First-principles data

Formula; Case; Method; Remark; Result
amorphous Al2O3 with 7.2 OH per nm²; "reaction O-H* + MoCl5 → O-MoCl4* + HCl at a full inhibitor layer of aniline (bound by aniline + OH* → C6H6N* + H2O; 4.5 per nm²), less one molecule per cell,, 1.11 nm² cell, gas at 10 Pa"; transition-state theory on HSE06-D3(BJ)//r2SCAN+rVV10; "not checked against measurements; a surface atom is drawn up, over an unknown barrier; an unconfirmed saddle; one patch of a glass that a learned potential made; the slab has a lower form; with estimated vibrations"; "log10 of the net rate per site in s⁻¹, ignoring competing reactions (250 °C) -12.8; log10 of the net rate per site in s⁻¹, ignoring competing reactions (400 °C) -10.5; log10 of the net rate per site in s⁻¹, ignoring competing reactions (550 °C) -9.0"
methylated amorphous SiO2 (a model of SiOCH), with 2.8 Si-CH3 and 1.4 OH per nm²; reaction O-H* + Si(nPr)Cl3 → O-Si(nPr)Cl2* + HCl (Si(nPr)Cl3 = trichloro(propyl)silane), 1.45 nm² cell, gas at 10 Pa; transition-state theory on HSE06-D3(BJ)//r2SCAN+rVV10; "r2SCAN+rVV10 missed its lab check on sticking probabilities; one patch of a glass that a learned potential made; the slab may have a lower form"; "log10 of the net rate per site in s⁻¹, ignoring competing reactions (150 °C) -7.2; log10 of the net rate per site in s⁻¹, ignoring competing reactions (250 °C) -6.3; log10 of the net rate per site in s⁻¹, ignoring competing reactions (350 °C) -5.6; log10 of the net rate per site in s⁻¹, ignoring competing reactions (450 °C) -5.2"